First-principles data

| crystal | symmetry | case | functional | remark | result |
|---|---|---|---|---|---|
| α-quartz GeO2 | - | Mn on the Ge site, using elemental reference phases for the atomic chemical potentials | r2SCAN with HSE06 band edges | not checked against measurements | formation energy with the Fermi level at midgap 0.84 eV; favoured charge state with the Fermi energy at the middle of the band gap 0.00 e |
| amorphous In-Ga oxide (In:Ga = 1:5) | - | Ga atom (neighbours O at 1.76, 1.83 and 1.92 Å; H at 1.67 Å; nearest metal Ga at 3.07 Å; 1.67 Å from the defect) at an O vacancy holding one H (charge +1; as H on metal; the missing O was bonded to 1 In and 2 Ga; nearest metals Ga at 1.6 Å, Ga at 2.0 Å, In at 2.5 Å, Ga at 3.3 Å and Ga at 3.6 Å) | LAK ΔSCF on r2SCAN geometries | not checked against measurements; a learned potential made the glass; without the cell's charged background, about 0.2 eV higher per unit of positive charge | core-electron binding energy shift ΔCEBE of Ga 2p from the Ga mean in the defect-free film -0.12 eV |
| wurtzite AlN | P63mc | O on N's site next to O on N's site, charge -1, spin 1/2, about C1 symmetry, nucleus: Al with 4 N at 1.87 to 1.90 Å, 3.2 Å from the atom with the most spin | PBEsol on HSE06 geometries | this charge is never the stable one | ²⁷Al quadrupolar coupling constant 2.06 MHz; atomic spin population (Voronoi partitioning) 0.010 electrons |
| Hf0.5Zr0.5O2/SiO2/(001) Si heterostructure | - | O atom (bonded to 1 Si at 1.65 Å, 1 Hf at 2.12 Å and 1 Zr at 2.43 Å; 4.7 Å from the defect's centre; 0.8 Å into the amorphous SiO2 from the SiO2/Hf0.5Zr0.5O2 interface nearest the channel's lower face) at interstitial H (charge +1; 1.2 Å into the amorphous SiO2 from the SiO2/Hf0.5Zr0.5O2 interface nearest the channel's lower face) in a stack | r2SCAN ΔSCF on HSE06 geometries | atoms' shifts narrowly missed their lab check; one small model of the interface; a final state kept from drawing electrons into an empty level | O 1s core-level shift relative to the same atom in the defect-free structure 0.22 eV |
| amorphous Ga-Zn mixed oxide with a molar Ga-to-Zn ratio of 1:2 | - | Ga atom (with a share of the trapped electrons; neighbours O at 1.89, 2.01 and 2.04 Å; nearest metal Zn at 2.61 Å; 1.65 Å from the defect) at an O vacancy holding one H (charge -1; as H on metal; the missing O was bonded to 1 Ga and 3 Zn; nearest metals Ga at 1.7 Å, Zn at 1.9 Å, Zn at 2.1 Å, Zn at 2.3 Å and Ga at 3.5 Å) | HSE06 ΔSCF on r2SCAN geometries | not checked against measurements; a learned potential made the glass; metals trap two of the electrons, and in HSE06 such forms are almost never as stable as charge +1; without the cell's charged background, about 0.2 eV higher per unit of positive charge | core-electron binding energy shift ΔCEBE of Ga 2p from the Ga mean in the defect-free film -0.48 eV |
| ZnF2 (110) surface | - | reaction Zn(acnac)2* → Zn vacancy + Zn(acnac)2(g) (acnac = 4-iminopent-2-en-2-olate) at a top Zn atom (originally bonded to 5 F), 1.65 nm² surface cell | r2SCAN+rVV10 | not checked against measurements; a state may be metastable | ΔE_des of the etch product 3.15 eV |
| Al(CH3)2Cl* → Al(CH3)Cl* + CH3* on the (111) face of Al3Sc, Al/Sc-terminated, with 8.6 CH3 nm⁻² preadsorbed | - | surface cell area 1.16 nm² | harmonic transition-state theory on optB88-vdW//rev-vdW-DF2 | the same calculation in rev-vdW-DF2 missed its lab check on clean surfaces' barriers; may be too fast, as any rise to the separated fragments isn't counted | log10 of the forward rate coefficient in s⁻¹ at 200 °C -13.3; log10 of the forward rate coefficient in s⁻¹ at 300 °C -9.0; log10 of the forward rate coefficient in s⁻¹ at 400 °C -6.1; decadic logarithm of the reactive sticking coefficient at 300 °C in the absence of blocking by the layer -19.7 |
| elementary step Mo(NH2)(CO)5* → Mo(NH2)(CO)4* + CO* on the Mo/N termination of β-Mo2N(001) | - | - | RPBE//rev-vdW-DF2 | only an estimate, as no saddle converged | forward barrier Ea,fwd, referenced to the adsorbed reactant 0.13 eV |
| amorphous oxide with a metal composition of In:Ga:Zn = 5:1:6 | - | In atom (bonded to 5 O; 3.60 Å from the defect) at an O vacancy (charge 0; the missing O was bonded to 3 In; nearest metals In at 1.5 Å, In at 2.2 Å, In at 2.6 Å, In at 3.5 Å and Zn at 3.5 Å) | r2SCAN meta-GGA | such values missed their lab check, which had only other elements; a learned potential made the glass; includes a lasting rearrangement of the glass | C_Q (e²qQ/h) of ¹¹⁵In -348 MHz; ηQ 0.54 |
| silicon (001) (clean, 2x1 reconstruction) | - | band of the rock of SiH3 bonded to C (mixed with the bend of SiH bonded to C and two Si; the higher in wavenumber of 2 such; one mode per cell) at the reacting site after the step SiH4(g) → SiH3* + H* (at the two atoms of one dimer (bare Si and bare C)), cell area 2.4 nm² | r2SCAN+rVV10 | the structure has an imaginary mode, so may not be a minimum; the product may have lower forms | portion of the band attributable to the stated motion 42 % |
| TiSi2 | Cmcm | Fe on the Ti site, Δμi ≤ 0 and vacancy E_f ≥ 0 as the only bounds on the rich limits, no limits from other compounds | optB86b-vdW on r2SCAN geometries | not checked against measurements | solution energy of Fe under Ti-rich conditions, relative to bulk Fe 2.47 eV; solution energy of Fe under Si-rich conditions, relative to bulk Fe 0.78 eV |
| shorted parallel-plate capacitor made of (0001)-oriented WZ Zn0.67Mg0.33O and (111)-oriented, nitrogen-terminated HfN electrodes | - | 8 cation planes in the film, cation-ordered with zigzag chains of the minority species, lattice mismatch taken up by straining the rock-salt HfN, sharp-interface monodomain model | r2SCAN+rVV10 | not checked against measurements | minimum principal strain of the electrode matched to the film (tensile positive) 1.4 %; electrode ε1 (higher principal value, matched to film, tensile +) 1.5 % |
| non-polar orthorhombic HfO2 (space group Pbcn) doped with 12.5 cat.% Ti | - | lattice-matched to the polar phase's (001) plane under -2% biaxial strain, own minimum-energy orientation, cation disorder from a single Hf28Ti4O64 SQS | DFT (PBEsol) | not checked against measurements | relative energy (polar Pca2_1 film = 0) -9.5 meV per formula unit |
| subsurface P_i in Ti(0001) | - | P in its lowest-energy position at 2.15–4.3 Å depth, 1.9 atoms nm⁻² | rev-vdW-DF2 | this method missed its lab check on pure metals; magnetic, but relaxed without spin; a whole plane shifted sideways, so it may depend on the slab's size | E_abs(P) vs. PH3(g) − 3/2 H2(g) (exothermic if < 0) -1.80 eV; energy with respect to surface-adsorbed P 0.53 eV |
| amorphous In-Zn mixed oxide with a molar In-to-Zn ratio of 1:2 | - | O atom (bonded to 1 In and 3 Zn; 3.37 Å from the defect) at an O vacancy (charge +2; the missing O was bonded to 1 In and 3 Zn; nearest metals Zn at 2.0 Å, Zn at 2.1 Å, Zn at 2.5 Å, In at 2.8 Å and In at 2.9 Å) | HSE06 on r2SCAN geometries | such values missed their lab check; a learned potential made the glass; includes a lasting rearrangement of the glass | NQCC C_Q for ¹⁷O -3.22 MHz |
| gas-phase dissociative ionization e⁻ + Pd(MeCp)(allyl) → Pd(MeCp) + allyl⁺ + 2 e⁻ | - | - | ωB97M-V//ωB97X-D3(BJ) | not checked against measurements; far from the other functionals | thermochemical onset at 0 K 10.83 eV |
| amorphous In-Zn mixed oxide with a molar In-to-Zn ratio of 2:1 | - | O atom (bonded to 1 In and 3 Zn; 3.43 Å from the defect) at an O vacancy (charge +2; the missing O was bonded to 3 In and 1 Zn; nearest metals In at 2.3 Å, Zn at 2.4 Å, In at 2.7 Å, In at 2.8 Å and In at 3.0 Å) | r2SCAN meta-GGA | such values missed their lab check; a learned potential made the glass; includes a lasting rearrangement of the glass | NQCC C_Q for ¹⁷O 1.98 MHz; ηQ 0.59 |
| reaction Rh(CH2CHCHCH2)(Cp)* → Rh(cyclo[CCHCHCHCH])(CH2CHCHCH2)* + H* on Rh(100) | - | - | harmonic transition-state theory on RPBE//rev-vdW-DF2 | it probably has a faster way to split | log10 of the reactive sticking coefficient at 300 °C 0.0 |
| InAlP2 (P-4m2) with 6.25% Te substitution for P (1.4×10²¹ cm⁻³) | - | atomically ordered alloy, neutral dopants on a regular lattice, r2SCAN cell of the dopant-free crystal, SOC off | LAK on r2SCAN geometries | the same calculation in HSE06 missed its lab check | electron optical mass parallel to c for the rigid-band host at equal carrier concentration 0.409 m_e; m_opt,⊥c (undoped host, RBA, matched electron concentration) 0.542 m_e |
| Al(N(CH3)2)F2 adsorbate on NiAl(100) with Al termination | - | - | optB88-vdW//rev-vdW-DF2 | the same calculation in rev-vdW-DF2 missed its lab check on binding energies | harmonic Gibbs free energy of adsorption at 10 Pa and 200 °C -1.76 eV; harmonic Gibbs free energy of adsorption at 10 Pa and 300 °C -1.47 eV; harmonic Gibbs free energy of adsorption at 10 Pa and 400 °C -1.19 eV |
| In2O3 (Ia-3) at a substitutional I doping level of 1.9×10²¹/cm³ (4.17% of O positions) | - | neutral dopants in a periodic supercell, undoped r2SCAN lattice parameters, without SOC | TASK on r2SCAN geometries | not checked against measurements | band velocity at the Fermi surface normalized to the undoped band's (corrected for the dopant array's band folding) 0.97; Fermi-surface spectral weight of the unfolded band 87 %; site-projected band weight on I (Fermi surface) 3.1 %; replaced-atom character of the undoped band at the Fermi surface 1.9 % |
| Si dangling bond back-bonded to three O atoms near the Si(001)/SiO2 interface, model 4 | - | 3.3 Å into the amorphous SiO2 from interface 1, total charge 0, reaction: Si• + H2O → Si-OH + H | RPBE + transition-state theory with a kT/h prefactor | one path at one site in one model; the bonds that change differ from those named; a higher saddle may be missing; only one step of a longer route, starting from an intermediate; not checked against measurements | log10 kr (s⁻¹, ZPE-corrected, T = 125 °C) 6.4; log10 kr (s⁻¹, ZPE-corrected, T = 400 °C) 9.3 |
| β-ZrF4(100) with one added ZrF4 unit | - | ligand transfer F* + AlCl(CH3)2 → Cl* + AlF(CH3)2, which hands Cl to the added Zr atom (originally bonded to 6 F; already with 2 Cl in place of as many F), 1.54 nm² cell | transition-state theory on ωB97M-V//r2SCAN+rVV10 | r2SCAN+rVV10 missed its lab check on barriers; a higher saddle may lie on the way; a lower path may exist; the barrier may be largely the molecule's release from another site; the products lie above the transition state | log10 of the first-order rate constant in s⁻¹ for reaction of the adsorbed reactant at 150 °C -1.9; log10 of the first-order rate constant in s⁻¹ for reaction of the adsorbed reactant at 250 °C 0.9; log10 of the first-order rate constant in s⁻¹ for reaction of the adsorbed reactant at 350 °C 2.7 |
| hexagonal GaN | - | defect pair of a missing N atom and Mn on the Ga site, charge 0, spin 5/2, about Cs symmetry, nucleus: Mn with 3 N at 2.06 Å, part of the defect and with the most spin | r2SCAN on HSE06 geometries | not checked against measurements | manganese-55 quadrupolar coupling constant 56.6 MHz |